{"compound": "CF2O3S2", "space_group": "P3121", "method": "rev-vdW-DF2", "directional harmonic mean hole mass ⟨1/m_h*⟩⁻¹ [m0]": 3.734}
{"compound": "hexagonal As4 Cs1 N3 O6", "space_group": "P6/mmm", "method": "SOGGA", "directional harmonic mean hole mass ⟨1/m_h*⟩⁻¹ [m0]": 2.237, "median energy of optical transitions [eV]": 7.209}
{"compound": "rhombohedral Cd1 Cr2 Ge1 O6", "space_group": "R3", "system": "constrained to the CdCr2SnO6 lattice", "method": "HSE06", "remark": "doubtful", "directional harmonic mean hole mass ⟨1/m_h*⟩⁻¹ [m0]": 3.655}
{"compound": "tetragonal RbMgAgTe2 (rubidium magnesium silver telluride)", "space_group": "I-4m2", "method": "r2SCAN", "remark": "doubtful", "directional harmonic mean hole mass ⟨1/m_h*⟩⁻¹ [m0]": 0.898}
{"compound": "rhombohedral Rh4 S3 Sb4 Se1", "space_group": "R3", "method": "r2SCAN", "directional harmonic mean hole mass ⟨1/m_h*⟩⁻¹ [m0]": 0.404}
{"compound": "CuBSSe", "space_group": "Cc", "system": "at 8 GPa", "method": "r2SCAN", "directional harmonic mean hole mass ⟨1/m_h*⟩⁻¹ [m0]": 0.371}
{"compound": "monoclinic Cs2 H2 Te1", "space_group": "C2/c", "system": "(010) plane strained biaxially by +2%, remaining dimensions unchanged", "method": "LDA", "remark": "doubtful", "directional harmonic mean hole mass ⟨1/m_h*⟩⁻¹ [m0]": 2.442}
{"compound": "triclinic C11H20N2O3", "space_group": "P1", "system": "under 2 GPa", "method": "rMS-RPBEl", "remark": "doubtful", "directional harmonic mean hole mass ⟨1/m_h*⟩⁻¹ [m0]": 4.835}
{"compound": "monoclinic Al4 Ga1 N2 P4 Sb1", "space_group": "Cm", "method": "SCAN+rVV10", "directional harmonic mean hole mass ⟨1/m_h*⟩⁻¹ [m0]": 0.772}
{"compound": "monoclinic Ge1 In1 N3 Zn1", "space_group": "Cc", "method": "r2SCAN", "directional harmonic mean hole mass ⟨1/m_h*⟩⁻¹ [m0]": 0.387}
{"compound": "hcp argon", "system": "under 2 GPa", "method": "r2SCAN+rVV10", "directional harmonic mean hole mass ⟨1/m_h*⟩⁻¹ [m0]": 1.926}
{"compound": "monoclinic C2H6Zn", "space_group": "P2_1/c", "system": "under 2 GPa", "method": "r2SCAN+D4", "remark": "doubtful", "directional harmonic mean hole mass ⟨1/m_h*⟩⁻¹ [m0]": 1.841}
{"compound": "Li2LaYS4", "space_group": "I-4m2", "method": "r2SCAN-L", "directional harmonic mean hole mass ⟨1/m_h*⟩⁻¹ [m0]": 1.185, "median energy of optical transitions [eV]": 5.996}
{"compound": "orthorhombic Ba3SnS4 (barium tin sulfide)", "space_group": "Pmm2", "method": "GAM", "remark": "doubtful", "directional harmonic mean hole mass ⟨1/m_h*⟩⁻¹ [m0]": 0.685}
{"compound": "cubic K2CaPbBr6 (potassium calcium lead bromide)", "space_group": "Fm-3m", "method": "vdW-DF-cx", "directional harmonic mean hole mass ⟨1/m_h*⟩⁻¹ [m0]": 1.127}
{"compound": "trigonal CdHg3Zn4S8 (cadmium mercury zinc sulfide)", "space_group": "P3m1", "method": "SOGGA", "directional harmonic mean hole mass ⟨1/m_h*⟩⁻¹ [m0]": 0.243}
{"compound": "monoclinic MgHg2Se3 (magnesium mercury selenide)", "space_group": "Cc", "method": "r2SCAN", "directional harmonic mean hole mass ⟨1/m_h*⟩⁻¹ [m0]": 0.186, "shear modulus (VRH average) [GPa]": 14.92, "E_VRH [GPa]": 40.70, "Poisson's ratio from the Hill-averaged bulk and shear moduli": 0.364, "longitudinal sound speed in the polycrystalline material [km/s]": 3.285}
{"compound": "trigonal Sn2NiF6 (tin nickel fluoride)", "space_group": "P-3", "system": "spin-polarized, FM", "method": "rVV10", "directional harmonic mean hole mass ⟨1/m_h*⟩⁻¹ [m0]": 3.104, "shear modulus (VRH average) [GPa]": 22.58, "E_VRH [GPa]": 57.72, "elastic modulus C11 [GPa]": 81.78, "elastic modulus C12 [GPa]": 34.22, "elastic modulus C13 [GPa]": 25.68}
{"compound": "tetragonal GaAlTe2 (gallium aluminum telluride)", "space_group": "I4/mcm", "method": "LMBJ", "directional harmonic mean hole mass ⟨1/m_h*⟩⁻¹ [m0]": 0.414}
{"compound": "beta-Ga2Se3", "space_group": "Cc", "system": "+2% uniaxial strain along [001]", "method": "PBEsol", "directional harmonic mean hole mass ⟨1/m_h*⟩⁻¹ [m0]": 0.289, "strain energy [meV atom⁻¹]": 1.922, "axial stress under uniaxial loading (tensile positive) [GPa]": 1.370}
{"compound": "2H-elemental silicon", "system": "under +2.25% shear between [11-20] and [0001]", "method": "mBJ", "directional harmonic mean hole mass ⟨1/m_h*⟩⁻¹ [m0]": 0.320, "experiment": "unstrained Si (Fd-3m): hole mass 0.56 m_e (averaged mass)"}
{"compound": "baddeleyite (zirconium oxide)", "method": "vdW-DF2", "remark": "doubtful", "directional harmonic mean hole mass ⟨1/m_h*⟩⁻¹ [m0]": 2.563}
{"compound": "tetragonal C4H12Cl2CoN20", "space_group": "P4nc", "system": "under 8 GPa", "method": "vdW-DF", "remark": "doubtful", "directional harmonic mean hole mass ⟨1/m_h*⟩⁻¹ [m0]": 1.166}
{"compound": "tetragonal As1 Bi1 Cd2 Rb2", "space_group": "P4mm", "method": "MVS", "remark": "doubtful", "directional harmonic mean hole mass ⟨1/m_h*⟩⁻¹ [m0]": 0.424}
{"compound": "monoclinic MgZn7O8 (magnesium zinc oxide)", "space_group": "Cm", "system": "(100) in-plane biaxial strain of +0.8%", "method": "PBEsol", "directional harmonic mean hole mass ⟨1/m_h*⟩⁻¹ [m0]": 0.568, "strain energy [meV atom⁻¹]": 0.736, "average of the two in-plane principal stresses (tension taken as positive) [GPa]": 1.359}
{"compound": "monoclinic AlNbO4", "space_group": "C2/m", "system": "+0.75% uniaxial strain along [010]", "method": "PBEsol", "remark": "doubtful", "directional harmonic mean hole mass ⟨1/m_h*⟩⁻¹ [m0]": 2.885}
{"compound": "GeZr3SnO10", "space_group": "R3m", "system": "on the lattice of HfZr3SnO10", "method": "PBEsol", "directional harmonic mean hole mass ⟨1/m_h*⟩⁻¹ [m0]": 1.912}
{"compound": "orthorhombic In2GaAlSb4 (indium gallium aluminum antimonide)", "space_group": "Amm2", "method": "r2SCAN", "remark": "doubtful: the gap is so narrow that the bands may be inverted", "directional harmonic mean hole mass ⟨1/m_h*⟩⁻¹ [m0]": 0.055}
{"compound": "tetragonal CaTiPb2O6 (calcium titanium lead oxide)", "space_group": "P4mm", "system": "(001) in-plane biaxial strain of +0.75%", "method": "r2SCAN", "directional harmonic mean hole mass ⟨1/m_h*⟩⁻¹ [m0]": 0.780, "strain energy [meV atom⁻¹]": 0.556, "average of the two in-plane principal stresses (tension taken as positive) [GPa]": 0.713}
{"compound": "cubic C4H12Br4FeAs", "space_group": "F-43m", "method": "r2SCAN+rVV10", "directional harmonic mean hole mass ⟨1/m_h*⟩⁻¹ [m0]": 1.141, "highest spin moment of any atom [Bohr magnetons]": 3.859}
{"compound": "monoclinic C10H24P2O4", "space_group": "C2/m", "method": "rVV10", "remark": "doubtful", "directional harmonic mean hole mass ⟨1/m_h*⟩⁻¹ [m0]": 3.177}
{"compound": "triclinic C10H7I2NO3S", "space_group": "P-1", "method": "TASK", "remark": "doubtful", "directional harmonic mean hole mass ⟨1/m_h*⟩⁻¹ [m0]": 5.211}